Computed values

GeBi$_2$Sb$_2$Te$_7$ in No. 156, Pb at the Sb position (PbSb) (site 2 of 2), 16.7% Pb; rev-vdW-DF2; lattice constant a 4.339 Å; average nearest-neighbor distance at the 6-coordinate dopant site 3.216 Å; per-atom volume change ΔV/V$_0$ -0.297 %
Fe$_5$Co$_2$ in No. 69, under +1.2% of biaxial strain in the (001) plane ({110} on the underlying cubic axes); GGA-PBE; average DOS within approximately ±0.4 eV of the Fermi level 0.915 states/eV per atom; spin polarization near E$_F$ -24.05 %; largest local magnetic moment (spin contribution) 2.666 μB
CoNi$_3$Si$_8$ in No. 65; AM05; average DOS within approximately ±0.4 eV of the Fermi level 0.196 states/eV per atom
titanium orthosilicate in No. 65; MACE-MPA-0 (machine-learned potential); ΔE$_f$ -2.94 eV/atom
WSSe in P-6m2; rVV10; cell volume per atom 19.9 A^3/atom
Na3Ta2NbO9 in P-3m1; GGA-PBE; CBM effective mass 0.42 m_e
CrGeTe2 in Pnnm, (001) surface, 4.0 Å film; GGA-PBEsol; average DOS within approximately ±0.2 eV of the Fermi level 0.307 states/eV per atom; spin polarization near E$_F$ 99.22 %; largest local magnetic moment (spin contribution) 3.623 μB
ordered Mg$_{0.5}$Cd$_{0.5}$Sn$_{0.5}$Ge$_{0.5}$O$_3$ in No. 146; GGA-PBEsol; CBM effective mass 0.23 m_e
In3GaP2As2 in Cm, (010) surface, 6.2 Å film; MS2; CBM depth below vacuum 4.70 eV
ordered InAl$_{0.5}$Ga$_{0.5}$S$_3$ in No. 146, Pb at the In position (PbIn) (site 1 of 2), 1 in 6; GGA-PBEsol; calculated largest energy gap near the Fermi level 0.262 eV; calculated electronic gap between occupied and empty levels 0.000 eV
ordered AlSe$_{0.5}$S$_{0.5}$ in No. 187, neutral S self-interstitial (S$_\text{i}$), under +1.5% of biaxial strain in the (0001) plane (on the ordered crystal's own axes), 32-atom cell, from the pure elements; PBE+D3(BJ); formation enthalpy -1.05 eV
sodium zinc antimonide in No. 129, (1 0 0) face, 6.6 Å film; PET-OMat-S (machine-learned potential); specific surface energy 0.30 J/m^2